| crystal | case | theory | remark | result |
|---|---|---|---|---|
| amorphous SiO2 with 4.1 OH per nm² | reaction iPrOH → OiPr* + H* (by O-H scission, opening one of the surface's Si-O bonds; iPrOH = isopropanol), 1.45 nm² cell | ωB97M-V//r2SCAN+rVV10 | r2SCAN+rVV10 missed its lab check on barriers; a higher saddle may lie on the way; a lower path may exist; one patch of a glass that a learned potential made; the slab has a lower form | activation barrier (from the adsorbed state) 1.48 eV; transition-state energy (relative to the separated reactants) 0.42 eV |
| Si(100)-(2×1):H with one H on each dimer atom | etch step (*O)2(*SiH)SiF + HF(g) → (*O)2SiF2 + *SiH2 (HF breaking the Si-Si dimer bond; O inserted in two of its back bonds), lateral cell area of 1.18 nm² | HSE06-D3(BJ)//r2SCAN+rVV10 | r2SCAN+rVV10 missed its lab check on barriers | activation barrier (from the adsorbed state) 1.73 eV; transition-state energy (relative to the separated reactants) 1.50 eV; reverse barrier 3.27 eV |